DFT results

hexagonal molybdenum beryllium boride (MoBeB) (space group P6₃/mmc, no. 194), (112̄4) face; DFT-LDA; surface energy per unit area 3.14 J/m^2